Compound, Symmetry, Functional, Result
monoclinic Zr4Hf16C15N, "Cm, no. 8", r2SCAN+SOC, DOS near E_F (about ±0.4 eV) 0.277 states/eV per atom
tetragonal YLaMg, "I4mm, no. 107", HSE06, theoretical band gap E_g 0.0 eV